DFT results

- Li6TaBiO8 (space group Fmm2): HSE06 calculated minimum direct band gap 3.902 eV
- K2SeCl4I2 (space group I4/mmm): DD-RSH-CAM calculated minimum direct band gap 3.103 eV
- C20H13Br2N (space group P-1): LDA calculated minimum direct band gap 2.935 eV
- hafnium zirconate (space group Cmmm): PBE0@PBE calculated minimum direct band gap 6.355 eV
- SnBaLi2O4 (space group I-42m): HLE16 calculated minimum direct band gap 3.838 eV
- GeTiO4 (space group C2), on the lattice of GeSiO4: r2SCAN calculated minimum direct band gap 4.346 eV
- ethenetetracarbonitrile (space group P21/c): r2SCAN+D3(BJ) calculated minimum direct band gap 2.338 eV
- Cd5Hg3S7Se (space group P3m1): B1WC calculated minimum direct band gap 1.104 eV
- copper aluminium disulphide (space group R3m): r2SCAN calculated minimum direct band gap 2.201 eV [expt.: CuAlS2 (chalcopyrite, I-42d): band gap = 3.49 eV (direct)]
- C10H8BCl2N2 (space group P-1), at 4 GPa: rVV10 (remark: doubtful: the cell isn't fully relaxed) calculated minimum direct band gap 0.228 eV
- dinitrogen oxide (space group Pnma), at 6 GPa: LDA calculated minimum direct band gap 5.589 eV
- MgRb2Cl2Br2 (space group I4/mmm): PBEsol calculated minimum direct band gap 4.399 eV
- alpha-AgGaO2 (space group R-3m): DD-r2SCANH calculated minimum direct band gap 3.723 eV [expt.: AgGaO2 (β, Pna21): band gap = 2.1 eV]
- C18H4Cl4As4S4 (space group P-1), at 0.5 GPa: SCAN+rVV10 calculated minimum direct band gap 1.048 eV
- La3CuSnSe7 (space group P63), +1% biaxial strain in the (0001) plane: HSE06 calculated minimum direct band gap 2.389 eV
- SrGaAlSe4 (space group P4/nbm): r2SCANh calculated minimum direct band gap 3.152 eV